{"formula": "La2Si2O7 glass", "case": "reaction La-O + H2 → La-H + H-O of one molecule with one La-O bond, at one 2.53 Å bond picked as typical, with the attacked La bonded to 8 O, and the leaving O to 4 La at angles of 93°, 103° and 111° to the bond, with the molecule beside it, before it reacts", "xc": "r²SCAN+rVV10", "remark": "a learned potential made the glass; other bonds change too", "Bader charge of the attacked La [e]": 2.21, "Bader charge of the leaving O [e]": -1.33, "Bader charge of the molecule's attacking H [e]": 0.00, "Bader charge of the transferred H [e]": -0.02}
{"formula": "ZnO (zinc oxide)", "sg": "P63mc", "case": "Mn_Zn at the (10-10) IDB* inversion domain boundary, charge 0", "xc": "HSE06 on r²SCAN geometries", "remark": "not checked against measurements", "segregation energy (on the site nearest the fault plane, negative if bound) [eV]": -0.009}